Calculated properties

crystal; space group; method; formation energy [eV atom⁻¹]
BaSrNb2O6; Fm-3m; GGA-PBEsol; -2.96